Compound & Method & Remark & Result \\
\hline
Ag$_2$O(110) on top of Sb$_2$Se$_3$(100) & r²SCAN+rVV10 with HSE06 band edges & - & valence offset (film less substrate) -0.426 eV; conduction offset (film less substrate) -0.736 eV \\
alumotantite (aluminum tantalate) & r2SCAN & - & energy of formation -3.2 eV/atom \\
a-CaTiO$_3$ in contact with 4H-SiC & r²SCAN with hybrid band edges & a learned potential made the glass & hole barrier 2.74 eV \\
SrSb$_2$O$_6$(10$\bar{1}$2) on top of Ta$_3$N$_5$(110) & r²SCAN+rVV10 with HSE06 band edges & - & valence offset (film less substrate) -2.14 eV; conduction offset (film less substrate) 0.483 eV \\